r2SCAN+U+rVV10 gives Ca1 Mn1 O4 Sc1 (C2, no. 5) a volume of 11 Å³/atom.
DFT (r2SCAN) predicts that Li3 O4 Pa1 (P2/c, no. 13) has a volume of 11 Å³/atom.
hybrid DFT (HSE06) predicts that B2 Ba2 F4 O3 (R32, no. 155) has a volume of 13 Å³/atom.
DFT (r2SCAN) gives MnInO3 (Cc) a volume of 11 Å³/atom.
DFT (PBE) predicts that Ag1 Cl2 Rb3 (P-62m, no. 189) has a volume of 41 Å³/atom.
DFT (r2SCAN) gives B1 Li1 N2 Zn1 (I-4m2, no. 119) a volume of 12 Å³/atom.
DFT (PBE) predicts that AgBa2TaO6 (Fm-3m) has a volume of 15 Å³/atom.
DFT (r2SCAN) predicts that As1 Rh1 Te1 (P213, no. 198) has a volume of 20 Å³/atom.